Computed values

formula & system & theory & remark & result \\
\hline
clean Cu(111) surface & N atom (bonded to 2 C and Si; one of 3 alike) of intact adsorbed SiH(NMe2)3, coverage 1.14 per nm² & r2SCAN ΔSCF on r2SCAN+rVV10 geometries & not checked against measurements; the hole is probably overscreened in this small cell & N 1s CLS (ref.: N bonded to 2 C and Si in SiH(NMe2)3 gas, WF of adsorbate-free surface added) -0.01 eV \\
β-Si$_3$N$_4$(0001) (6.0 NH$_2$/nm², 6.0 NH/nm²) & N atom (in a molecule with no bond to the surface; bonded to N and C) of intact adsorbed benzotriazole, coverage 0.67 per nm² & HSE06 ΔSCF on r2SCAN+rVV10 geometries & not checked against measurements; less sure, as electrons probably drifted into a level that the hole pulls down & core-level N 1s binding-energy shift (relative to N bonded to N and C in gaseous benzotriazole) -1.68 eV \\